Calculated properties

| Compound | Symmetry | Functional | Cell volume per atom [A^3/atom] |
|---|---|---|---|
| TiV₂O₇ | C2, #5 | DFT (r2SCAN) | 18.6 |
| Pd₂FeAl | I4/mmm, #139 | DFT (r2SCAN) | 14.1 |